[HSE06] Pt (I4/mmm), Be substituting for Pt, 1 in 36: density of states within about 0.4 eV of the Fermi energy = 1.053 states/eV per atom
[PBEsol] Sc3P2 (Pnma), (010) surface, 7.5 Å film: surface energy γ = 1.76 J m⁻²
[MACE-MPA-0 (machine-learned potential)] La2O (P4/mmm), (110) surface, 7.7 Å film: surface energy γ = 0.77 J m⁻²
[r2SCAN] MgCoGe (magnesium cobalt germanide) (No. 129): mean atomic volume = 15.2 Å³/atom
[GAM] RuRh3 (P63/mmc), (0001) surface, 8.6 Å film: density of states within about 0.2 eV of the Fermi energy = 1.704 states/eV per atom
[LDA] La6SnO12 (lanthanum tin oxide) (No. 148): density of states within about 0.4 eV of the Fermi energy = 1.017 states/eV per atom
[HSE06] LiLa2MoO6 (P21/c) (remark: doubtful: the cell may not be fully relaxed): calculated max. energy gap near E_F = 2.170 eV, calculated HOMO-LUMO energy gap ΔE_HL = 1.523 eV
[HSE06] radium oxide (RaO) (No. 194): a = 3.911 angstrom, lattice parameter c = 6.786 angstrom, theoretical density = 8.944 g/cm3, ⟨d_NN⟩ = 2.824 angstrom, minimum nearest-neighbour distance = 2.824 angstrom